Computed values

When monoclinic TiW2NiB3 [C2/m, No. 12] is calculated with r²SCAN+rVV10, the formation energy is -0.63 eV atom⁻¹.